Calculated properties

Crystal  Symmetry  System  Method  Remark  Result  measured
W3Ta3Co7  R3m  -  PET-OMat-S (machine-learned potential)  -  Voigt–Reuss–Hill shear modulus 108.4 GPa; Young's modulus (Voigt–Reuss–Hill average) 281.9 GPa; elastic stiffness c11 393.2 GPa; elastic stiffness c12 154.4 GPa; elastic stiffness c13 144.3 GPa; elastic stiffness c33 439.5 GPa  -
Cr<sub>5</sub>Sr<sub>3</sub>Ba<sub>2</sub>O<sub>15</sub>  P4mm  -  r²SCAN  -  highest spin moment of any atom 2.220 μB  -
CdMn<sub>4</sub>O<sub>8</sub>  C2/m  -  revPBE  -  magnetic moment 0.1 μB/atom  -
Pd<sub>2</sub>Pt<sub>2</sub>GeSi<sub>3</sub>  Pm  -  PBEsol  -  a 5.588 Å; b 3.571 Å; c lattice constant 6.031 Å; mass density 10.49 g/cm3; average nearest-neighbor distance ⟨d<sub>NN</sub>⟩ 2.440 Å; conventional unit cell angle β 90.09 deg  -
Al<sub>2</sub>GaScN<sub>4</sub>  Pm  -  revTPSS  -  hole effective mass (harmonic mean over directions) 3.093 m₀  -
Ba2RuSnO6  P4/mmm  -  r²SCAN  doubtful  magnetic moment 0.2 μB/atom  -
aluminium phosphide (AlP)  R-3m  -  rVV10  -  calculated E<sub>g</sub> (direct) 0.845 eV  AlP (F-43m): smallest direct gap 3.62 eV
Bi2TeSe  P3m1  -  GFN1-xTB (tight binding)  -  B<sub>0</sub> 73 GPa  -
cesium tin(IV) bromide (Cs<sub>2</sub>SnBr<sub>6</sub>)  Fm-3m  on the lattice of Cs2SnI6  r²SCAN  -  calculated E<sub>g</sub> (direct) 2.224 eV  -
Ge3SSe2  I4/mmm  -  MS2  doubtful: it includes the strain energy of another functional's geometry  ΔH<sub>f</sub> -0.2 eV atom⁻¹  -
zinc(II) selenide (ZnSe)  -  -  PBE+D3(BJ)  -  calculated E<sub>g</sub> (direct) 1.335 eV  band gap 2.8 eV (0 K)
NiRu  R-3m  +2% biaxial strain in the (0001) plane  PBEsol  -  DOS near E<sub>F</sub> (about ±0.2 eV) 1.377 states/eV per atom; Fermi-surface average of v<sub>F</sub> 3.637 10⁵ m/s; strain energy E<sub>s</sub> 17.10 meV/atom; half-trace of the in-plane stress tensor (compression negative) 11.11 GPa  -